Computed values

| Crystal | Symmetry | Case | Theory | Result |
|---|---|---|---|---|
| Ti₂Si₃Nb₂C₇ | Cm | - | DFT (r2SCAN) | electronic density of states near the Fermi level (within about 0.4 eV) 0.275 states/eV per atom |
| Ag₇AuGa₂Sb | Cm | - | DFT (r2SCAN) | mean atomic volume 17.8 Å^3/atom |
| Fe₆Co | - | thin film exposing the (112̄0) face, ~10 Å thick ({321} of the parent cubic lattice) | DFT-LDA | magnetic moment 2.34 μB/atom |
| Ga₈SiGe₃O₄ | C2 | - | DFT (r2SCAN) | D_calc 5.324 g/cm³; average nearest-neighbor distance 2.155 Å; a-axis length 7.155 Å; unit-cell edge length b 10.58 Å; c lattice constant 7.152 Å; conventional-cell β 90.14 deg |